{"formula": "Au6MnCo5O12", "sg": "C2/m", "xc": "r²SCAN+U", "largest site-resolved magnetic moment [μ_B]": 3.43, "saturation magnetic polarisation Js [T]": 0.00, "energy of the lowest non-ferromagnetic order relative to the ferromagnetic state [meV per magnetic atom]": -5}
{"formula": "BiY2Ba2RaLi3O9", "sg": "C2221", "xc": "r²SCAN", "net magnetic moment μ [μB per atom]": 0.00}
{"formula": "InZn3Co12N3", "sg": "P4mm", "xc": "r²SCAN", "mean atomic volume [Å^3/atom]": 10.8}
{"formula": "SnFeZr", "sg": "F-43m", "xc": "r²SCAN", "ρ_calc [g cm⁻³]": 7.15, "energy above the lowest-energy combination of other phases [meV/atom]": 183, "cohesive energy Ec [eV per atom]": 4.73, "electronic density of states at the Fermi level N(EF) [per eV per atom]": 0.29}